According to r2SCAN, orthorhombic Ag₃NbO₄ [Pmn2₁, #31] has an E above hull of 90 meV/atom, a cohesive energy of 4.58 eV per atom and a volumetric mass density of 6.12 g/cm^3.
At the r2SCAN+U+rVV10 level, monoclinic Tl₂Cu₂MnBr₆ [C2/m, #12] shows a m*h,b of 1.1 mₑ, a hole effective mass mh* at 6° from [100] of 2.8 mₑ and a mh at 6° to the (001) plane normal of 14 mₑ.
According to r2SCAN, AcZnAsO [P4/nmm] has an electric field gradient Vzz at As of -2.09 ×10²¹ V/m², an asymmetry parameter η of the As EFG tensor of 0.00, a magnitude of CQ(As) of 15.7 MHz, a highest zero-field quadrupole resonance frequency of the As nuclei of 7.84 MHz, an electric field gradient Vzz at O of 0.69 ×10²¹ V/m² and an asymmetry parameter η of the O EFG tensor of 0.00.
According to r2SCAN+rVV10, Y4SbTe2Se [P2/m] has a Fermi-level DOS including spin-orbit effects of 0.43 per eV per atom.
According to r2SCAN, monoclinic ZrTi₂Cu₂Zn₂ [C2/m, #12] has an electric field gradient Vzz at Zr of -3.03 ×10²¹ V/m², an asymmetry parameter η of the Zr EFG tensor of 0.27, a magnitude of CQ(Zr) of 12.9 MHz, a highest zero-field quadrupole resonance frequency of the Zr nuclei of 3.81 MHz, an electric field gradient Vzz at Ti of -0.58 ×10²¹ V/m² and an asymmetry parameter η of the Ti EFG tensor of 0.99.
According to r2SCAN, rhombohedral SrCa₂Pd₂Pt₇ [R3̄m, #166] has a Fermi-level DOS including spin-orbit effects of 0.48 per eV per atom.
At the r2SCAN+rVV10 level, GdSiI [P-3m1] shows a 5d orbital population per Gd atom (occupied states) of 2.2, a 4f orbital population per Gd atom (occupied states) of 7.1, a barycentre of the filled part of the Gd 4f band referenced to the Fermi energy of -5.63 eV, a 3p orbital population per Si atom (occupied states) of 2.9, a 5p orbital population per I atom (occupied states) of 5.2 and a barycentre of the filled part of the I 5p band referenced to the Fermi energy of -3.87 eV.
At the r2SCAN level, orthorhombic Ta₄RhC₂ [Cmcm, #63] shows a Bader volume averaged over Ta sites of 13.2 Å³, a Bader volume averaged over Rh sites of 20.3 Å³ and a Bader volume averaged over C sites of 11.7 Å³.
At the r2SCAN level, monoclinic Sc₆P₂OS₃ [C2/m, #12] shows a reflectivity at 450 nm of 23 %, a reflectivity at 550 nm of 18 %, a reflectivity at 633 nm of 29 % and a reflectivity at 650 nm of 34 %.
According to r2SCAN, orthorhombic Cr₂FeNi [Pmmm, #47] has a Fe atomic magnetic moment μ(Fe) of 2.98 μ_B and a Ni atomic magnetic moment μ(Ni) of 0.63 μ_B.
According to r2SCAN, orthorhombic FeIr₅Al₆ [Cmmm, #65] has a Fe–Al nearest-neighbor distance of 2.51 Å and an Ir–Al nearest-neighbor distance of 2.54 Å.
At the r2SCAN level, tetragonal YAg₈Ga₄ [I4/mmm, #139] shows a (ρλ)_max (worst transport axis) of 17.8 ×10⁻¹⁶ Ω m².
According to r2SCAN, TaFe4Al [F-43m] has a Bader volume averaged over Ta sites of 15.5 Å³, a Bader volume averaged over Fe sites of 13.0 Å³ and a Bader volume averaged over Al sites of 9.6 Å³.
According to r2SCAN+rVV10, K2Li2ThSe4 [C2/m] has an energy spacing of the two uppermost valence bands of 0.00 eV.
According to r2SCAN shifted to the HSE06 gap, trigonal Ac₂O₂S [P3̄m1, #164] has a n∞ of 2.10, a clamped-ion dielectric permittivity ε(∞) of 4.42, a 589 nm refractive index of 2.16, a double refraction at long wavelengths of 0.014, a birefringence at 589 nm of 0.015 and a Vd of 28.
According to r2SCAN, monoclinic MnSi [P2₁/c, #14] has a (ρλ)_max (worst transport axis) of 26.7 ×10⁻¹⁶ Ω m² and a spin polarization of the current of -47 %.